Simulation summary

r2SCAN meta-GGA predicts that alpha-PbO2-type SnO₂ has a magnetic moment per atom of 0.00 μ_B/atom.

DFT (PBE) predicts that cubic LiO (Fm3̄m) has a magnetic moment per atom of 0.50 μ_B/atom.

r2SCAN meta-GGA gives tetragonal DyCo₂B₂ (I4/mmm) (remark: 4f moments left out) a magnetic moment per atom of 0.00 μ_B/atom.

r2SCAN+D4 gives CdI2-type HfS₂ a magnetic moment per atom of 0.00 μ_B/atom.

r2SCAN meta-GGA predicts that hexagonal MgMo₂CN₂ (P6₃/mmc) has a magnetic moment per atom of 0.00 μ_B/atom.

r2SCAN meta-GGA gives rhombohedral Li₃La₂P₃ (R3̄m) a magnetic moment per atom of 0.00 μ_B/atom.

r2SCAN meta-GGA predicts that hexagonal LaThAl₆ (P6̄m2) has a magnetic moment per atom of 0.00 μ_B/atom.

r2SCAN meta-GGA gives SrSm2S2F4 (P4/nmm) (remark: 4f moments left out) a magnetic moment per atom of 0.00 μ_B/atom.

DFT (PBE) predicts that tetragonal V₉Pt (P4/m) has a magnetic moment per atom of 0.00 μ_B/atom.

r2SCAN meta-GGA gives trigonal Be₂ThN₂ (P3̄m1) a magnetic moment per atom of 0.00 μ_B/atom.

r2SCAN meta-GGA gives RuRh2Ge2 (P3m1) a magnetic moment per atom of 0.00 μ_B/atom.

r2SCAN meta-GGA predicts that triclinic Na₇AuSc₆O₁₄ (P1̄) has a magnetic moment per atom of 0.00 μ_B/atom.

r2SCAN meta-GGA gives W2C (Pbcn) a magnetic moment per atom of 0.00 μ_B/atom.

r2SCAN meta-GGA gives CaLu2O4 (Cmcm) a magnetic moment per atom of 0.00 μ_B/atom.

r2SCAN+rVV10 gives orthorhombic BiCl₃ (Cmcm) a magnetic moment per atom of 0.00 μ_B/atom.

DFT (PBEsol) predicts that hexagonal SrCuSi (P6₃/mmc) has a magnetic moment per atom of 0.00 μ_B/atom.